Within MACE-MPA-0 (machine-learned potential), Pd3Cu (space group I4/mmm) is found to have a second-order elastic constant C44 of 77.67 GPa, a Poisson's ratio from the Hill-averaged bulk and shear moduli of 0.348, a polycrystalline longitudinal elastic wave velocity v_l of 4.425 km/s, a transverse acoustic velocity v_T in polycrystalline form of 2.138 km/s and an elastic-constant Debye temperature T_D of 292.0 K.

Within PBE+D3(BJ), CdSn₂ZnO₄ (space group Pmm2, orthorhombic) (pressure: 3 GPa) is found to have a DOS near E_F (about ±0.2 eV) of 0.117 states/eV per atom.

Si4GeSn3 (space group R3m) (-1.6% biaxial strain in the (0001) plane) was studied in PBEsol, where its lattice parameter a equals 4.057 angstrom, its cell parameter along the c axis equals 41.58 angstrom, its D_calc equals 4.549 g/cm³, its average nearest-neighbor distance equals 2.475 angstrom, its minimum first-shell distance around Si equals 2.352 angstrom and its longest Si bond length in the first coordination shell equals 2.585 angstrom.

Within LDA, HfZrTiN₃ (space group P3m1, trigonal) is found to have a DOS near E_F (about ±0.2 eV) of 0.351 states/eV per atom.

Hf₂ZrTiO₈ (space group C222, orthorhombic) ((001)-plane biaxial strain: +3.6%, cell clamped out of plane) was studied in HSE06+D3(BJ)-ATM, where its calculated E_gap equals 4.43 eV.

HfTa₂Nb₃C₆ (space group Cm, monoclinic) (-1.5% (100) biaxial strain) was studied in PET-MAD-S 1.6 (machine-learned potential), where its energy difference ΔE with respect to the unstrained lattice equals 6.582 meV atom⁻¹ and its mean in-plane stress σ_∥ (positive = tensile) equals -6.233 GPa.

Within Stillinger-Weber (force field), Cd₆Se₅Te (space group P3m1, trigonal) is found to have a second-order elastic constant C44 of 26.42 GPa, a Poisson's ratio from the Hill-averaged bulk and shear moduli of 0.266, a polycrystalline longitudinal elastic wave velocity v_l of 3.905 km/s, a transverse acoustic velocity v_T in polycrystalline form of 2.206 km/s and an elastic-constant Debye temperature T_D of 238.7 K.

ScInAl2N4 (space group P2/m) (-2% biaxial strain in the (001) plane) was studied in PBE, where its energy difference ΔE with respect to the unstrained lattice equals 13.92 meV atom⁻¹ and its mean in-plane stress σ_∥ (positive = tensile) equals -10.94 GPa.

In experiments on unstrained PtSb (NiAs type, P63/mmc), a = 4.13, c = 5.482 Å. Within PBE, NiAs-type PtSb (+1% (11-20) biaxial strain) is found to have a lattice parameter a of 4.246 angstrom, a cell parameter along the c axis of 5.592 angstrom, a D_calc of 12.19 g/cm³, an average nearest-neighbor distance of 2.801 angstrom, a minimum first-shell distance around Sb of 2.806 angstrom and a longest Sb bond length in the first coordination shell of 2.818 angstrom.

Within EAM (force field), TiTa (space group Cmmm, orthorhombic) (uniaxially strained by +1.2% along [100]) is found to have a softest optical mode frequency at q = 0 (negative if unstable) of 74.50 cm^-1.

Within GW (G0W0 from PBE), Li₄SrSe₂I₂ (space group P4/mmm, tetragonal) ([001]–[100] shear strain: +1.5%) is found to have a calculated minimum direct energy gap of 3.852 eV.

A two-dimensional crystal of InSbSeTe₂ was studied in TPSS, where its calculated minimum direct energy gap equals 0.181 eV.